At the ωB97M-V/C-PCM//B3LYP-D4 level, the Si-O bond-breaking step in the wet etch of Si(CH₃)(OH)₂-OSi(OH)₃ (cluster model of an organosilicate low-k dielectric) by aqueous OH⁻ with N(CH₃)₄⁺ (3 additional explicit water molecules, 1 M preassociated etchant, associative pathway) (remark: this method missed its lab check) shows an activation free energy at 25 °C (largest rise from the reactants or any earlier minimum) of 67.4 kJ/mol and a decadic logarithm of the Eyring–Polanyi rate per bond in s⁻¹ at 25 °C with the pre-formed etchant complex at 1 mol dm⁻³ of 1.0.